La2RuIr3Ga4 (P-4m2) was studied in DFT-r2SCAN, where its reflectance (450 nm) equals 55 %, its reflectance (550 nm) equals 57 %, its reflectance (633 nm) equals 57 % and its reflectance (650 nm) equals 58 %.

MgPd4In (Cmmm) was studied in DFT-r2SCAN, where its reflectance (450 nm) equals 49 %, its reflectance (550 nm) equals 56 %, its reflectance (633 nm) equals 62 % and its reflectance (650 nm) equals 62 %.